Simulation summary

[G0W0@ωB97X-D3(BJ)//ωB97X-D3(BJ)] gaseous C2HCl3, name: trichloroethylene (remark: not checked against measurements): electron binding energy of occupied level 11, numbered downward from the highest with degenerate levels taken together = 23.4 eV, electron binding energy of occupied level 12, numbered downward from the highest with degenerate levels taken together = 25.9 eV, electron binding energy of occupied level 13, numbered downward from the highest with degenerate levels taken together = 26.9 eV, electron binding energy of occupied level 14, numbered downward from the highest with degenerate levels taken together = 28.9 eV